DFT results

Compound & Symmetry & System & Theory & E_vac − E_VBM [eV] \\
\hline
(100) HfTiO4 surface & I-4m2, tetragonal & film thickness 5.8 Å & GGA-PBE & 6.59 \\